aqueous equilibrium [Ba(H2O)9]²⁺ + C2H4O7P2⁴⁻ ⇌ [Ba(C2H4O7P2)(H2O)6]²⁻ + 3 H2O, ligand, in any protonation state: 1-hydroxyethane-1,1-diphosphonate
functional: PBE0-D3(BJ)/SMD//B3LYP-D4 with no outer waters
remark: the same calculation in ωB97M-V/SMD missed its lab check; the method's mean absolute error on like measurements is 8.8 log units
log10 of the stability constant at 25 °C: 18.5

gaseous tBuI, name: tert-butyl iodide
functional: ωB97M-V//ωB97X-D3(BJ)
remark: not checked against measurements; spin-contaminated
anion VDE (anion is a weakly bound complex of fragments): 3.12 eV

YZnSn2 in P4/nmm, no. 129, geometry optimized at the r²SCAN level
functional: PBEsol + Boltzmann transport with a constant mean free path
remark: the same calculation in r2SCAN missed its lab check
apparent carrier concentration from the magnitude of the mean Hall coefficient at 295 K: 2.03 ×10²² cm⁻³
Hall-effect mobility at 295 K per nm of carrier mean free path: 2.04 cm²/(V s)

amorphous Ga2O3 (a-Ga2O3), Ga atom (bonded to 4 O; 2.52 Å from the defect) at interstitial H (charge -1; as a hydroxyl; nearest metals Ga at 2.5 Å, Ga at 2.5 Å, Ga at 2.6 Å, Ga at 2.7 Å and Ga at 2.7 Å)
functional: r2SCAN
remark: not checked against measurements; a learned potential made the glass; metals trap two of the electrons, and in HSE06 such forms are almost never as stable as charge +1; includes a lasting rearrangement of the glass; without the cell's charged background, about 0.2 eV higher per unit of positive charge; with the core hole its sign may differ
initial-state gallium 1s core-electron binding energy minus its mean value in the film without defects: 0.29 eV
initial-state Ga 1s core-level shift (CLS) from the same atom's binding energy in the pristine structure: 0.28 eV

YAG (Y3Al5O12) in Ia-3d, P on Al's site, on the 24d site with 4 O neighbours at a mean 1.77 Å
functional: DD-RSH-CAM
remark: a further charge may be stable
maximum stable charge state, q_max: 2 e
minimum stable charge state: 0.00 e

a-InGaZnO (In:Ga:Zn = 3:1:1) with one O atom replaced by N, at an O site with original In–O bond lengths of 2.03, 2.06 and 2.09 Å
functional: HSE06
remark: a learned potential made the glass; not checked against measurements, and a related check on crystals missed; one site in one model
(+/-) charge transition level above the VBM: 1.95 eV

amorphous InGaZnO4 generated with a cooling rate of 270 K/ps, O atom (bonded to 2 Ga and 1 Zn; to 2 Ga and 2 Zn without the defect; 3.37 Å from the defect) at an O vacancy (charge +2; the missing O was bonded to 1 In, 1 Ga and 1 Zn; nearest metals Ga at 1.7 Å, Zn at 2.4 Å, In at 2.9 Å, Zn at 3.1 Å and In at 3.6 Å)
functional: HSE06 on r2SCAN geometries
remark: such values missed their lab check; a learned potential made the glass; the structure isn't a minimum in HSE06
C_Q (e²qQ/h) of ¹⁷O: 6.15 MHz

SiMe4 adsorbed on dried amorphous SiO2, with strained, exposed Si and 1.4 free OH per nm², non-dissociative adsorption, θ = 0.69 nm⁻²
functional: r2SCAN+rVV10
remark: one small patch, and a learned potential made the glass; the surface is metastable, as it has a lower form
smallest interatomic distance between non-bonded adsorbate H and surface Si atoms: 2.86 Å